Simulation summary

Task: estimate the HSE06-D3(BJ)//r2SCAN+rVV10 result for the reaction O-Hf(NEtMe)3* + NH3 → O-Hf(NH2)(NEtMe)2* + HNEtMe (co-reactant's ligand exchange; following O-H* + Hf(NEtMe)4 → O-Hf(NEtMe)3* + HNEtMe; the grafted Hf is bonded to one O and one OH of the surface) on hydroxylated α-cristobalite SiO2(101) with 4.9 single silanols per nm² (1.63 nm² cell) (remark: not checked against measurements; includes a rearrangement after desorption; other bonds change too).
Answer: desorption energy of the gaseous product -1.13 eV

Task: estimate the RPBE//r2SCAN+rVV10 result for the reaction SiH4(g) + Cl* → SiH3* + HCl(g) (exchange with a surface group; the two bonds swap partners) at a surface Si atom on Cl-covered Si(001)-2×1 (2.36 nm² cell) (remark: not checked against measurements; includes a rearrangement after desorption; other bonds change too).
Answer: desorption energy of the gaseous product -0.89 eV